DFT results

Sn2CSi5 (Pm); DFT-PBE; average volume per atom: 21 Å³/atom
Ga4Al3N7 (R3m, no. 160); DFT (LDA); average volume per atom: 11 Å³/atom
Bi2OSeCl2 (P-4m2, no. 115); SevenNet-l3i5 (machine-learned potential); average volume per atom: 24 Å³/atom
Rb3Bi2 (C2/c); DFT-PBE; average volume per atom: 49 Å³/atom
KNa2Cl3 (Immm, no. 71), +1% uniaxial deformation along [100]; AM05; average volume per atom: 26 Å³/atom
Li2AsCl (P-6m2, no. 187), at 4 GPa; DFT-r2SCAN; average volume per atom: 17 Å³/atom
Ta3NbTi2C6 (Pm); SevenNet-l3i5 (machine-learned potential); average volume per atom: 11 Å³/atom
Sn2TaNb3Ge4Sb2 (I4mm, no. 107); SevenNet-l3i5 (machine-learned potential); average volume per atom: 19 Å³/atom